Calculations on trigonal Ga<sub>2</sub>Al<sub>4</sub>AsPSb<sub>4</sub> (space group P3m1) with HSE06@PBE yield a calculated band gap of 0.68 eV.

With PBE, we obtain for Na8HfO6 (space group R-3) a calculated band gap of 2.47 eV.

Calculations on a film with its surfaces parallel to the (11-20) planes of PdAu (about 8 Å thick ({110} on the underlying cubic axes), with Pt for the outermost Pd) with RPBE yield a calculated band gap of 0.00 eV.

Calculations on orthorhombic Fe<sub>3</sub>NiAsP (space group Pmn2<sub>1</sub>) with WC yield a calculated band gap of 0.00 eV.

With PW91, we obtain for monoclinic In<sub>2</sub>Ga<sub>3</sub>AlSb<sub>3</sub>As<sub>3</sub> (space group Cm) a calculated band gap of 0.00 eV.

Calculations on a 2D sheet of ordered Sn<sub>0.5</sub>Ge<sub>0.5</sub>Se with HSE06@PBE yield a calculated band gap of 1.47 eV.

Calculations on the (110) surface of HfZrO4 (space group I41/a) (3.6 Å film) with RPBE yield a calculated band gap of 3.73 eV.

With r²SCAN+rVV10, we obtain for Hf2Zr2Nb2C3N3 (space group Pm) a calculated band gap of 0.00 eV.

Calculations on rhombohedral SnBiSbTe<sub>4</sub> (space group R3m) with HSEsol (remark: doubtful: the step to a band edge, which was taken from another method's bands, may not hold here) yield a calculated band gap of 0.44 eV.

Calculations on Al5P3Sb2 (space group C2) with HSE06@PBE yield a calculated band gap of 1.84 eV.

Calculations on monoclinic ordered Ge<sub>0.75</sub>Si<sub>1.25</sub>C (space group Pm) with r2SCAN yield a calculated band gap of 0.00 eV.

Calculations on trigonal ordered ZnSe<sub>0.5</sub>Te<sub>0.5</sub> (space group P3m1) with HSE06@PBE yield a calculated band gap of 1.38 eV. Experimentally, ZnSe0.5Te0.5 (alloy, F-43m) has a band gap of 2.12 eV.

Calculations on a 2D sheet of 2H-TaS<sub>2</sub> (2 layers) with r²SCAN+D3(BJ) yield a calculated band gap of 0.00 eV.

With SCAN, we obtain for a (0 1 0)-oriented surface of alpha-CaH<sub>2</sub> (7.1 Å film) a calculated band gap of 3.57 eV.

With PBE0@PBE, we obtain for the (0001) surface of α-quartz GeO2 (space group P3221) (9.5 Å film) a calculated band gap of 6.27 eV. In experiments on bulk GeO2 (hexagonal, quartz type, P3121), the band gap is 6.6 eV.

Calculations on a 2D sheet of monoclinic Cd<sub>2</sub>ZnCl<sub>6</sub> (space group C2/m) (1 layer) with LDA yield a calculated band gap of 3.94 eV.